When the dissociation of adsorbed CH3C(CH2)OH into adsorbed CH3C(CH)OH and adsorbed H on the Ru/Si-terminated (110) surface of CsCl-type RuSi is calculated with rev-vdW-DF2 (remark: this method missed its lab check), the intrinsic activation energy of the surface step, from the adsorbed reactant is 0.95 eV and the ETS relative to the gas-phase reactant is 0.03 eV.
We ran RPBE//rev-vdW-DF2 on CH3N(ads) → CH3(ads) + N(ads) on CoSi2(110) with mixed Co/Si termination and found that its intrinsic activation energy of the surface step, from the adsorbed reactant is 2.50 eV.
When dissociation of adsorbed CNH2 into CNH* and H* on Si-terminated C54 TiSi2(111) is calculated with rev-vdW-DF2 (remark: this method missed its lab check), the intrinsic activation energy of the surface step, from the adsorbed reactant is 1.00 eV.
When Ta(CH3O)4(a) → Ta(CH3O)3(a) + CH3O(a) at the Al-terminated Al3Ta(110) surface is calculated with RPBE//rev-vdW-DF2, the intrinsic activation energy of the surface step, from the adsorbed reactant is 0.64 eV.
We ran rev-vdW-DF2 on the reaction SiHF2* → SiHF* + F* on Si-terminated Mo3Si(110) (remark: this method missed its lab check) and found that its intrinsic activation energy of the surface step, from the adsorbed reactant is 0.46 eV.
We ran optB88-vdW//rev-vdW-DF2 on CH3CH2CH2CH2(ads) → CH3CH2CH2CH(ads) + H(ads) on IrAl(110) with mixed Al/Ir termination (remark: the same calculation in rev-vdW-DF2 missed its lab check) and found that its intrinsic activation energy of the surface step, from the adsorbed reactant is 0.68 eV.
When the reaction SiF* → F* + Si* on Ni/Si-terminated NiSi(111) is calculated with optB88-vdW//rev-vdW-DF2 (remark: the same calculation in rev-vdW-DF2 missed its lab check; the surface itself rearranges; only an estimate, as no saddle converged), the intrinsic activation energy of the surface step, from the adsorbed reactant is 0.91 eV.
We ran r²SCAN+rVV10//rev-vdW-DF2 on the elementary step RhO(acac)* → O* + Rh(acac)* over Rh(211) (acac: acetylacetonate) (remark: the same calculation in rev-vdW-DF2 missed its lab check; the slab's lower magnetic state isn't used) and found that its intrinsic activation energy of the surface step, from the adsorbed reactant is 0.54 eV.
We ran optB88-vdW//rev-vdW-DF2 on H2* → 2 H* on H-precovered Mo(110) (10.7 H/nm²) (1.12 nm² surface supercell) (remark: the same calculation in rev-vdW-DF2 missed its lab check on clean surfaces' barriers; it may split as it lands) and found that its intrinsic activation energy of the surface step, from the adsorbed reactant is 0.01 eV.
When the dissociation of adsorbed HCl into adsorbed Cl and H on Si-terminated NiSi2(111) is calculated with r²SCAN+rVV10//rev-vdW-DF2 (remark: the same calculation in rev-vdW-DF2 missed its lab check), the intrinsic activation energy of the surface step, from the adsorbed reactant is 0.27 eV and the ETS relative to the gas-phase reactant is 0.07 eV.
We ran optB88-vdW//rev-vdW-DF2 on the reaction cyclo[CCHCHCHCHCH]* → cyclo[CCCHCHCHCH]* + H* on Si-terminated hexagonal MoSi2(10-11) (remark: the same calculation in rev-vdW-DF2 missed its lab check) and found that its intrinsic activation energy of the surface step, from the adsorbed reactant is 1.02 eV.
When the reaction SiN(C(CH3)(NCH(CH3)2))(CH(CH3)2)* → iPr-amd* + Si* on Ni-terminated δ-Ni2Si(100) (axes b < a < c) (iPr-amd: N,N'-diisopropylacetamidinate) is calculated with rev-vdW-DF2 (remark: this method missed its lab check; the surface itself rearranges), the intrinsic activation energy of the surface step, from the adsorbed reactant is 0.94 eV.
We ran optB88-vdW//rev-vdW-DF2 on SiClF(ads) → SiF(ads) + Cl(ads) on Si-terminated PtSi(011) (axes b < a < c) (remark: the same calculation in rev-vdW-DF2 missed its lab check) and found that its intrinsic activation energy of the surface step, from the adsorbed reactant is 0.47 eV.
We ran rev-vdW-DF2 on the reaction RuCp(CO)2* → RuCp(CO)* + CO* on Ru(10-11) (remark: this method missed its lab check) and found that its intrinsic activation energy of the surface step, from the adsorbed reactant is 0.17 eV.
When the step Al(N(CH3)2)Cl2* → AlCl2* + N(CH3)2* on the Al/Sc-terminated Al3Sc(111) surface is calculated with RPBE//rev-vdW-DF2, the intrinsic activation energy of the surface step, from the adsorbed reactant is 0.94 eV and the ETS relative to the gas-phase reactant is 0.12 eV.
When the reaction Ru(Me-amd)* → Ru* + Me-amd* on Al-terminated RuAl(100) (Me-amd: N,N'-dimethylacetamidinate) is calculated with rev-vdW-DF2 (remark: this method missed its lab check), the intrinsic activation energy of the surface step, from the adsorbed reactant is 0.46 eV.